a free-standing (100) film of 8 cation layers cut from tetragonal (P42/nmc) HfO2, indexed on a 3.6 × 3.6 × 5.2 Å cell, with 3 NH3 taken up on each face per 37 Å² cell; one-shot HSE06 on r²SCAN+rVV10 orbitals and geometries (remark: not checked against measurements; rough, as the bare film leaves this phase); mean NH₃ uptake energy per molecule, relative to the adsorbate-free film (negative if downhill) -0.639 eV
t-ZrO₂ (001) slab in vacuum (P42/nmc, 6 cation layers), indexed on a 3.6 × 3.6 × 5.2 Å cell, with 3 H2O taken up on each face per 26 Å² cell; r²SCAN on r²SCAN+rVV10 geometries (remark: the same calculation in r2SCAN+rVV10 missed its lab check; the film left that phase as it relaxed, and what it became depends on the search); mean H₂O uptake energy per molecule, relative to the adsorbate-free film (negative if downhill) -1.047 eV
isolated slab with 2 metal-atom layers built from bulk ferroelectric Pca21 Hf₀.₅Zr₀.₅O₂ in the (010) orientation, polar axis c, Hf and Zr in alternate planes, with 2 × (O replaced by 2 F) on each face per 27 Å² cell; HSE06 on r²SCAN+rVV10 geometries (remark: not checked against measurements; it may have no barrier to the lower form; rough, as the bare film leaves this phase; only metastable); total-energy change per oxygen atom of the bare film replaced by 2 F, with uptake of HF and release of H₂O (exothermic if negative) -2.050 eV